Computed values

Q: What does harmonic transition-state theory on r²SCAN+rVV10//rev-vdW-DF2 give for the step H2* + Br* → HBr* + H* on Mo(321) with a preadsorbed Br coverage of 7.2 nm⁻² (A = 1.11 nm²) (remark: the same calculation in rev-vdW-DF2 missed its lab check on clean surfaces' barriers; the barrier may be too high, as the path starts above the reactants' lowest state; the layer rearranges into a higher form than its reference, and a lower one may exist; only an estimate, as no saddle converged)?
A: The common logarithm of the rate constant of the forward reaction in s⁻¹ per site, at 200 °C and unit coverages is -15.8, the common logarithm of the rate constant of the forward reaction in s⁻¹ per site, at 300 °C and unit coverages is -10.8, the common logarithm of the rate constant of the forward reaction in s⁻¹ per site, at 400 °C and unit coverages is -7.2 and the log10 k_b (s⁻¹ per site, unit coverages) at 300 °C is -3.6.

Q: What does harmonic transition-state theory on r²SCAN+rVV10//rev-vdW-DF2 give for CH3CH2OH* → CH2CH2OH* + H* on acac-precovered Rh(111) (1.9 acac/nm²) (1.57 nm² cell, acac: acetylacetonate) (remark: the same calculation in rev-vdW-DF2 missed its lab check on clean surfaces' barriers; the slab's lower magnetic state isn't used)?
A: The log10 of the forward rate coefficient in s⁻¹ at 200 °C is 6.0, the log10 of the forward rate coefficient in s⁻¹ at 300 °C is 7.0, the log10 of the forward rate coefficient in s⁻¹ at 400 °C is 7.7 and the log10 k_b (s⁻¹ per site, unit coverages) at 300 °C is 6.4.

Q: What does harmonic transition-state theory on rev-vdW-DF2 give for the reaction Ru(CH3)Cp(CO)2* → Ru(CH2)Cp(CO)2* + H* on Ru(0001) precovered with 1.9 (Cp) per nm² (1.59 nm² cell) (remark: this method missed its lab check on clean surfaces' barriers; may be too fast, as any rise to the separated fragments isn't counted)?
A: The log10 of the forward rate coefficient in s⁻¹ at 200 °C is 8.2, the log10 of the forward rate coefficient in s⁻¹ at 300 °C is 9.0, the log10 of the forward rate coefficient in s⁻¹ at 400 °C is 9.6 and the log10 γ (reaction probability per gas-phase collision with the surface, no blocking by the layer, 300 °C) is 0.0.

Q: What does harmonic transition-state theory on rev-vdW-DF2 give for the reaction Ir(C2H4)2(Cp)* → Ir(cyclo[CCHCHCHCH])(C2H4)2* + H* on Ir(111) precovered with 3.7 NH per nm² (A = 1.61 nm²) (remark: this method missed its lab check on clean surfaces' barriers; the layer has a lower arrangement that the search missed; the layer rearranges into a lower form than its reference; the search may have missed a lower arrangement of the layer; may be too fast, as any rise to the separated fragments isn't counted)?
A: The log10 of the forward rate coefficient in s⁻¹ at 200 °C is 10.4, the log10 of the forward rate coefficient in s⁻¹ at 300 °C is 10.7 and the log10 of the forward rate coefficient in s⁻¹ at 400 °C is 11.0.